{"formula": "La2PdIn2", "sg": "No. 12", "case": "(010)-oriented surface, 6.0 Å film", "xc": "rev-vdW-DF2", "computed E_gap [eV]": 0.00}
{"formula": "Ag7Cu2", "sg": "No. 2", "case": "(001)-oriented surface, 12.0 Å film", "xc": "hybrid DFT (HSE06)", "computed E_gap [eV]": 0.00}
{"formula": "AgPSe", "sg": "No. 62", "case": "(100)-oriented surface, 6.1 Å film", "xc": "HISS+SOC", "remark": "doubtful", "computed E_gap [eV]": 0.20}
{"formula": "Y4Sc2O9", "sg": "No. 14", "xc": "DD-PBE0", "computed E_gap [eV]": 5.83}
{"formula": "ZrSeTe", "sg": "No. 12", "xc": "DFT (LDA)", "computed E_gap [eV]": 0.00}
{"formula": "B11 TiAu", "case": "(100)-oriented surface, 8.3 Å film", "xc": "hybrid DFT (HSE06)", "computed E_gap [eV]": 0.00}
{"formula": "TiVRuSn", "sg": "No. 216", "case": "(110)-oriented surface, 6.7 Å film", "xc": "hybrid DFT (HSE06)", "computed E_gap [eV]": 0.00}
{"formula": "GeSnSeTe", "sg": "No. 8", "xc": "PBE0", "remark": "doubtful: the result may have an error that comes from the set-up or the analysis", "computed E_gap [eV]": 1.03}
{"formula": "V2S", "sg": "No. 129", "case": "two-dimensional structure, 2 layers", "xc": "HSE06+D3(BJ)", "computed E_gap [eV]": 0.00}
{"formula": "Sc3CuAl2", "sg": "No. 123", "case": "(101)-oriented surface, 15.3 Å film", "xc": "DFT (r2SCAN)", "computed E_gap [eV]": 0.00}
{"formula": "RbCrSe2", "sg": "No. 160", "case": "(11-20)-oriented surface, 7.6 Å film", "xc": "PBEsol+DMFT", "computed E_gap [eV]": 0.35}
{"formula": "Fe5Ni7", "sg": "No. 12", "case": "(100)-oriented surface, 5.3 Å film", "xc": "WC", "computed E_gap [eV]": 0.00}
{"formula": "MgPSe3", "sg": "No. 148", "xc": "r2SCAN+D3(BJ)", "computed E_gap [eV]": 2.47}
{"formula": "Mg2Sc4SnSi3", "sg": "Amm2", "xc": "DFT (PBEsol)", "computed E_gap [eV]": 0.00}
{"formula": "RbAgO2", "sg": "Cmcm", "case": "(100) surface, 7.0 Å film", "xc": "HISS", "computed E_gap [eV]": 2.90}
{"formula": "Sc2SiBr2", "sg": "No. 12", "xc": "vdW-DF-C09", "computed E_gap [eV]": 0.00}